First-principles data

1. gaseous GeH(NH2), name: amidohydridogermanium: binary-encounter-Bethe (BEB) theory on G0W0 levels//ωB97X-D3(BJ) (remark: this method missed its lab check) maximum total ionisation cross section by electron impact 7.24 Å²
2. Ru (Fm-3m), tensile axis ∥ [110], all other σij = 0: r²SCAN (remark: past the first instability in r2SCAN) volumetric strain at a tensile strain of 5% 2.6 %, volumetric strain at a tensile strain of 7.5% 3.9 %, volumetric strain at a tensile strain of 10% 5.1 %, volumetric strain at a tensile strain of 12.5% 6.3 %, volumetric strain at a tensile strain of 15% 7.1 %, volumetric strain at a tensile strain of 17.5% 7.6 %